Relaxed structures from a DFT study of these cases:
- hydridodimethylaluminium adsorbed on a full inhibitor layer of aniline (bound by aniline → C6H6N* + ½ H2; 4.5 per nm²) on bare TiN(100)
- the reaction [C6H5N]H* + AlHMe2 → [C6H5N]AlHMe* + CH4 (AlHMe2 = hydridodimethylaluminium) at a full inhibitor layer of aniline (bound by aniline → C6H6N* + ½ H2; 4.5 per nm²) on bare TiN(100)
- the reaction AlHMe2 → C2H6Al* + H* (by C-H scission, on the surface's metal atoms; AlHMe2 = hydridodimethylaluminium) at a full inhibitor layer of aniline (bound by aniline → C6H6N* + ½ H2; 4.5 per nm²) on bare TiN(100)
- hydridodimethylaluminium adsorbed on a full inhibitor layer of aniline (bound by aniline → C6H6N* + ½ H2; 4.5 per nm²), less one molecule per cell, on bare TiN(100)
- the reaction [C6H6N]* + AlHMe2 → Me* + [C6H6N]AlHMe* (AlHMe2 = hydridodimethylaluminium) at a full inhibitor layer of aniline (bound by aniline → C6H6N* + ½ H2; 4.5 per nm²), less one molecule per cell, on bare TiN(100)
- the reaction AlHMe2 → C2H6Al* + H* (by C-H scission, on the surface's metal atoms; AlHMe2 = hydridodimethylaluminium) at a full inhibitor layer of aniline (bound by aniline → C6H6N* + ½ H2; 4.5 per nm²), less one molecule per cell, on bare TiN(100)

They can include metastable forms and reference structures, such as a clean host or a free molecule. Learned potentials proposed many of the starting structures, and made any amorphous part.

A slab (C37H39N86Ti80), relaxed in r2SCAN+rVV10 with the first 80 atoms held:
242
Lattice="13.3585 0 0 0 13.3585 0 0 0 27.5" pbc="T T F"
N 0 0 6
N 6.679 0 6
Ti 4.676 0.668 6
Ti 11.355 0.668 6
N 2.672 1.336 6
N 9.351 1.336 6
Ti 0.668 2.004 6
Ti 7.347 2.004 6
N 5.343 2.672 6
N 12.023 2.672 6
Ti 3.34 3.34 6
Ti 10.019 3.34 6
N 1.336 4.008 6
N 8.015 4.008 6
Ti 6.011 4.676 6
Ti 12.691 4.676 6
N 4.008 5.343 6
N 10.687 5.343 6
Ti 2.004 6.011 6
Ti 8.683 6.011 6
N 0 6.679 6
N 6.679 6.679 6
Ti 4.676 7.347 6
Ti 11.355 7.347 6
N 2.672 8.015 6
N 9.351 8.015 6
Ti 0.668 8.683 6
Ti 7.347 8.683 6
N 5.343 9.351 6
N 12.023 9.351 6
Ti 3.34 10.019 6
Ti 10.019 10.019 6
N 1.336 10.687 6
N 8.015 10.687 6
Ti 6.011 11.355 6
Ti 12.691 11.355 6
N 4.008 12.023 6
N 10.687 12.023 6
Ti 2.004 12.691 6
Ti 8.683 12.691 6
Ti 0 0 8.112
Ti 6.679 0 8.112
N 4.676 0.668 8.112
N 11.355 0.668 8.112
Ti 2.672 1.336 8.112
Ti 9.351 1.336 8.112
N 0.668 2.004 8.112
N 7.347 2.004 8.112
Ti 5.343 2.672 8.112
Ti 12.023 2.672 8.112
N 3.34 3.34 8.112
N 10.019 3.34 8.112
Ti 1.336 4.008 8.112
Ti 8.015 4.008 8.112
N 6.011 4.676 8.112
N 12.691 4.676 8.112
Ti 4.008 5.343 8.112
Ti 10.687 5.343 8.112
N 2.004 6.011 8.112
N 8.683 6.011 8.112
Ti 0 6.679 8.112
Ti 6.679 6.679 8.112
N 4.676 7.347 8.112
N 11.355 7.347 8.112
Ti 2.672 8.015 8.112
Ti 9.351 8.015 8.112
N 0.668 8.683 8.112
N 7.347 8.683 8.112
Ti 5.343 9.351 8.112
Ti 12.023 9.351 8.112
N 3.34 10.019 8.112
N 10.019 10.019 8.112
Ti 1.336 10.687 8.112
Ti 8.015 10.687 8.112
N 6.011 11.355 8.112
N 12.691 11.355 8.112
Ti 4.008 12.023 8.112
Ti 10.687 12.023 8.112
N 2.004 12.691 8.112
N 8.683 12.691 8.112
N 0 0.008 10.233
N 6.679 0.006 10.238
Ti 4.687 0.699 10.208
Ti 11.346 0.669 10.233
N 2.675 1.334 10.235
N 9.344 1.335 10.243
Ti 0.687 2.048 10.219
Ti 7.346 2.041 10.23
N 5.345 2.676 10.245
N 12.02 2.681 10.236
Ti 9.997 3.347 10.225
Ti 3.355 3.351 10.229
Ti 6.036 4.659 10.236
Ti 12.722 4.692 10.224
N 10.683 5.348 10.25
Ti 1.959 5.99 10.234
Ti 8.634 6.004 10.227
Ti 4.712 7.332 10.229
Ti 11.387 7.337 10.223
N 2.678 8 10.247
N 9.357 8.008 10.246
Ti 0.672 8.677 10.23
Ti 7.348 8.682 10.229
N 5.333 9.348 10.24
N 12.013 9.352 10.242
Ti 3.302 10.023 10.227
Ti 9.981 10.035 10.229
Ti 6.042 11.332 10.223
Ti 12.724 11.336 10.224
N 4.016 12.024 10.239
N 10.693 12.022 10.242
Ti 1.991 12.668 10.212
Ti 8.672 12.684 10.221
N 1.345 4.01 10.257
N 8.018 4.011 10.263
N 4.009 5.348 10.252
N 0.002 6.684 10.262
N 6.676 6.676 10.266
N 1.335 10.679 10.255
N 8.014 10.685 10.255
Ti 2.687 1.343 12.219
Ti 12.028 2.665 12.22
Ti 4.005 5.339 12.242
Ti 10.687 5.358 12.241
Ti 2.668 8.022 12.235
Ti 9.344 8.024 12.232
Ti 5.354 9.355 12.233
Ti 12.032 9.354 12.233
Ti 3.99 12.018 12.218
Ti 10.678 12.035 12.231
Ti 6.677 13.349 12.22
Ti 0.003 13.351 12.213
N 4.668 0.64 12.298
Ti 9.353 1.338 12.278
N 0.679 2.003 12.325
N 7.343 1.991 12.329
N 3.356 3.331 12.315
N 10.048 3.344 12.313
N 12.678 4.679 12.326
N 8.698 6.02 12.341
N 4.657 7.348 12.344
N 11.332 7.354 12.34
N 0.675 8.678 12.318
N 7.352 8.681 12.319
N 2.01 12.709 12.335
N 8.684 12.703 12.332
N 11.366 0.669 12.386
N 6.008 4.674 12.356
N 2.024 6.001 12.36
N 3.343 10.021 12.358
N 10.024 10.027 12.358
N 5.995 11.367 12.351
N 12.679 11.366 12.352
Ti 5.353 2.637 12.521
Ti 8.048 4.006 12.517
Ti 6.661 6.681 12.538
Ti 13.34 6.68 12.538
Ti 1.343 10.681 12.525
Ti 8.022 10.69 12.523
Ti 1.332 3.981 12.563
H 9.995 1.959 14.233
H 13.354 1.616 14.448
N 8.134 3.882 14.5
N 1.298 3.959 14.529
H 11.535 4.88 14.514
H 4.724 4.992 14.483
N 6.674 6.837 14.512
N 13.332 6.884 14.501
H 3.075 8.806 14.531
H 9.749 8.844 14.515
N 1.193 10.722 14.505
N 7.854 10.736 14.502
C 5.147 2.203 14.603
H 7.394 7.486 14.83
H 0.624 7.607 14.807
H 0.516 11.418 14.802
H 7.18 11.437 14.8
H 5.674 1.28 14.872
H 4.094 2.08 14.888
H 1.644 4.861 14.855
C 9.233 1.768 14.99
H 7.629 4.632 14.967
H 5.568 3.004 15.208
C 8.363 2.83 15.34
C 0.127 2.017 15.445
C 4.938 5.418 15.46
C 11.681 5.373 15.473
C 2.633 9.029 15.5
C 9.287 9.035 15.482
H 10.053 13.212 15.502
C 0.811 3.239 15.6
C 5.978 6.355 15.593
C 12.645 6.393 15.585
C 1.678 10.059 15.604
C 8.316 10.05 15.593
C 9.372 0.645 15.802
H 12.437 0.403 16.377
H 3.523 4.142 16.42
C 12.977 1.331 16.538
H 10.29 4.092 16.468
H 3.831 7.575 16.502
H 10.48 7.569 16.466
C 7.736 2.745 16.602
C 4.28 4.902 16.566
C 11.009 4.892 16.586
C 9.741 8.346 16.595
C 3.097 8.359 16.622
H 7.102 3.566 16.924
C 0.955 3.725 16.915
C 6.312 6.759 16.904
C 12.903 6.899 16.877
C 7.83 10.333 16.888
C 1.227 10.385 16.902
C 8.678 0.547 16.997
H 7.112 7.478 17.039
H 0.284 7.684 16.991
H 7.074 11.103 17.001
H 0.498 11.182 17.014
H 1.437 4.685 17.069
C 7.887 1.627 17.4
H 8.782 13.029 17.623
C 13.136 1.823 17.827
C 4.617 5.318 17.849
C 11.274 5.407 17.851
C 2.639 8.694 17.89
C 9.264 8.652 17.864
C 0.45 3.03 17.999
C 5.643 6.251 18.002
C 12.232 6.409 17.984
C 1.704 9.72 18.017
C 8.305 9.654 17.997
H 7.371 1.59 18.353
H 12.73 1.288 18.677
H 4.102 4.91 18.71
H 10.752 5.018 18.717
H 9.63 8.11 18.727
H 3.01 8.167 18.76
H 0.565 3.449 18.992
H 5.929 6.586 18.993
H 12.459 6.821 18.962
H 7.912 9.903 18.977
H 1.337 10.002 18.998

A molecule (AlC7H10N), relaxed in r2SCAN+rVV10:
19
AlC7H10N
N -0.547 0.297 -0.728
C 0.193 -0.504 0.143
C 0.342 -1.875 -0.101
C 1.074 -2.676 0.762
C 1.679 -2.134 1.889
C 1.535 -0.773 2.139
C 0.804 0.035 1.283
H -0.928 -0.258 -1.483
H -0.125 -2.309 -0.979
H 1.172 -3.734 0.548
H 2.25 -2.76 2.563
H 1.998 -0.332 3.014
H 0.701 1.093 1.495
Al -0.934 2.046 -0.796
H -0.376 3.01 0.324
C -2.037 2.618 -2.287
H -2.347 1.794 -2.933
H -2.944 3.12 -1.94
H -1.51 3.343 -2.913

A slab (AlC44H49N87Ti80), relaxed in r2SCAN+rVV10 with the first 80 atoms held:
261
Lattice="13.3585 0 0 0 13.3585 0 0 0 27.5" pbc="T T F"
N 0 0 6
N 6.679 0 6
Ti 4.676 0.668 6
Ti 11.355 0.668 6
N 2.672 1.336 6
N 9.351 1.336 6
Ti 0.668 2.004 6
Ti 7.347 2.004 6
N 5.343 2.672 6
N 12.023 2.672 6
Ti 3.34 3.34 6
Ti 10.019 3.34 6
N 1.336 4.008 6
N 8.015 4.008 6
Ti 6.011 4.676 6
Ti 12.691 4.676 6
N 4.008 5.343 6
N 10.687 5.343 6
Ti 2.004 6.011 6
Ti 8.683 6.011 6
N 0 6.679 6
N 6.679 6.679 6
Ti 4.676 7.347 6
Ti 11.355 7.347 6
N 2.672 8.015 6
N 9.351 8.015 6
Ti 0.668 8.683 6
Ti 7.347 8.683 6
N 5.343 9.351 6
N 12.023 9.351 6
Ti 3.34 10.019 6
Ti 10.019 10.019 6
N 1.336 10.687 6
N 8.015 10.687 6
Ti 6.011 11.355 6
Ti 12.691 11.355 6
N 4.008 12.023 6
N 10.687 12.023 6
Ti 2.004 12.691 6
Ti 8.683 12.691 6
Ti 0 0 8.112
Ti 6.679 0 8.112
N 4.676 0.668 8.112
N 11.355 0.668 8.112
Ti 2.672 1.336 8.112
Ti 9.351 1.336 8.112
N 0.668 2.004 8.112
N 7.347 2.004 8.112
Ti 5.343 2.672 8.112
Ti 12.023 2.672 8.112
N 3.34 3.34 8.112
N 10.019 3.34 8.112
Ti 1.336 4.008 8.112
Ti 8.015 4.008 8.112
N 6.011 4.676 8.112
N 12.691 4.676 8.112
Ti 4.008 5.343 8.112
Ti 10.687 5.343 8.112
N 2.004 6.011 8.112
N 8.683 6.011 8.112
Ti 0 6.679 8.112
Ti 6.679 6.679 8.112
N 4.676 7.347 8.112
N 11.355 7.347 8.112
Ti 2.672 8.015 8.112
Ti 9.351 8.015 8.112
N 0.668 8.683 8.112
N 7.347 8.683 8.112
Ti 5.343 9.351 8.112
Ti 12.023 9.351 8.112
N 3.34 10.019 8.112
N 10.019 10.019 8.112
Ti 1.336 10.687 8.112
Ti 8.015 10.687 8.112
N 6.011 11.355 8.112
N 12.691 11.355 8.112
Ti 4.008 12.023 8.112
Ti 10.687 12.023 8.112
N 2.004 12.691 8.112
N 8.683 12.691 8.112
N 13.355 0 10.228
Ti 11.335 0.619 10.212
Ti 4.685 0.653 10.22
N 2.675 1.33 10.236
N 9.349 1.328 10.237
Ti 0.682 2.03 10.203
Ti 7.353 1.993 10.225
N 5.346 2.677 10.237
N 12.015 2.674 10.242
Ti 3.318 3.345 10.228
Ti 9.993 3.356 10.216
Ti 6.06 4.691 10.22
Ti 12.731 4.702 10.225
N 4.012 5.345 10.245
N 10.682 5.352 10.243
Ti 1.964 6.006 10.219
Ti 8.638 6.002 10.215
Ti 4.705 7.334 10.216
Ti 11.377 7.352 10.228
N 2.675 8.012 10.237
N 9.357 8.017 10.246
Ti 0.655 8.679 10.238
Ti 7.35 8.685 10.233
N 12.011 9.344 10.225
N 5.341 9.359 10.24
Ti 3.32 10.029 10.237
Ti 10.015 10.063 10.223
Ti 12.686 11.328 10.224
Ti 6.048 11.373 10.233
N 4.013 12.016 10.248
N 10.684 12.02 10.238
Ti 1.994 12.676 10.24
Ti 8.674 12.666 10.231
N 6.685 0.003 10.257
N 1.34 4.007 10.269
N 8.017 3.999 10.252
N 6.679 6.689 10.255
N 13.355 6.689 10.261
N 1.33 10.677 10.267
N 8.017 10.68 10.256
Ti 2.738 1.309 12.24
Ti 9.345 1.323 12.225
Ti 5.365 2.677 12.215
Ti 11.946 2.711 12.2
Ti 4.029 5.355 12.236
Ti 10.671 5.362 12.232
Ti 2.668 8.017 12.222
Ti 9.334 8.01 12.23
Ti 5.343 9.344 12.228
Ti 3.991 12.011 12.249
Ti 13.323 13.275 12.196
N 4.656 0.664 12.34
N 11.36 0.687 12.31
N 7.353 1.999 12.319
N 3.373 3.341 12.329
N 6.008 4.679 12.326
N 12.675 4.678 12.33
N 2.027 6.025 12.348
N 8.689 6.021 12.329
N 11.318 7.339 12.329
N 4.655 7.353 12.325
N 0.67 8.678 12.34
N 7.35 8.684 12.328
Ti 12.023 9.35 12.305
N 10.024 10.018 12.317
N 12.688 11.349 12.289
N 6.011 11.358 12.333
N 8.705 12.694 12.331
N 10.03 3.333 12.355
N 3.345 10.017 12.387
Ti 1.35 10.682 12.431
N 1.993 12.694 12.38
Ti 6.643 -0.001 12.504
N 0.645 1.979 12.468
Ti 8.051 3.99 12.523
Ti 1.423 4.094 12.481
Ti 6.654 6.67 12.508
Ti 13.313 6.669 12.531
Ti 8.049 10.685 12.524
Ti 10.695 12.04 12.621
H 0.674 1.994 13.498
H 12.026 9.334 14.191
H 3.166 1.892 14.333
H 2.19 8.504 14.419
H 9.621 8.455 14.415
N 6.602 0.211 14.473
N 1.42 3.937 14.471
N 8.026 4.005 14.491
H 4.924 4.687 14.486
N 13.257 6.738 14.501
N 6.568 6.819 14.485
N 8.107 10.691 14.489
H 9.507 1.738 14.555
H 11.595 4.61 14.572
H 5.317 11.235 14.574
C 11.15 12.212 14.608
N 0.951 10.876 14.663
H 7.12 1.041 14.755
H 7.588 4.881 14.778
H 0.441 7.546 14.798
H 7.195 7.554 14.812
H 7.729 11.577 14.822
H 1.164 11.861 14.846
H 0.926 4.727 14.88
H 11.592 13.168 14.92
C 2.433 1.823 15.14
Al 12.343 10.699 15.104
H 10.24 12.048 15.202
C 1.594 2.937 15.389
C 4.984 5.22 15.432
C 9.169 8.686 15.379
C 2.199 8.881 15.436
C 9.09 2.059 15.509
C 11.756 5.106 15.527
C 5.832 6.341 15.543
C 8.453 9.888 15.544
C 5.308 11.79 15.506
C 8.333 3.246 15.587
C 12.618 6.217 15.6
C 5.961 13.037 15.564
C 1.631 10.13 15.684
H 3.253 13.335 15.866
C 2.568 0.793 16.069
H 3.141 7.122 16.223
H 10.016 6.938 16.276
H 3.72 3.814 16.433
C 9.464 7.853 16.449
H 10.009 0.427 16.539
C 4.339 4.695 16.545
C 2.724 8.095 16.454
C 9.417 1.328 16.644
C 0.943 2.977 16.643
H 10.567 3.692 16.596
H 4.348 10.22 16.583
C 4.784 11.208 16.649
C 11.186 4.572 16.675
C 5.989 0.345 16.806
C 5.959 6.93 16.819
H 6.46 1.32 16.866
C 7.919 3.653 16.878
H 0.326 3.835 16.88
C 12.852 6.769 16.878
H 6.59 7.805 16.928
C 8.109 10.244 16.868
H 7.343 4.567 16.975
H 0.157 7.62 16.96
C 12.001 10.318 17.005
C 1.647 10.59 17.004
H 7.589 11.18 17.038
H 10.92 10.192 17.107
H 1.212 11.557 17.222
C 1.886 0.843 17.276
H 12.479 9.457 17.47
C 1.088 1.953 17.557
H 12.264 11.203 17.598
C 9.079 8.205 17.736
C 4.504 5.269 17.8
C 2.685 8.551 17.765
C 9.009 1.755 17.902
C 11.424 5.133 17.923
C 5.321 6.393 17.922
C 8.417 9.416 17.934
C 4.847 11.864 17.873
C 5.442 13.123 17.936
H 2.025 0.061 18.011
C 8.259 2.926 18.004
C 12.263 6.242 18.012
C 2.147 9.806 18.031
H 0.574 2.023 18.51
H 9.314 7.555 18.569
H 3.071 7.933 18.565
H 4.008 4.845 18.663
H 9.269 1.183 18.783
H 10.967 4.705 18.807
H 4.441 11.4 18.763
H 5.486 0.3 18.878
H 5.464 6.861 18.89
H 8.135 9.724 18.935
H 7.93 3.279 18.975
H 12.464 6.702 18.973
H 2.11 10.179 19.048
